Simulation summary

RPBE at r2SCAN's lattice gives Ca on Ga's site next to S on N's site in wurtzite GaN (P63mc) (charge 0, C3v symmetry) an average S–Ga bond length over 3 bonds to the defect S of 2.226 angstrom.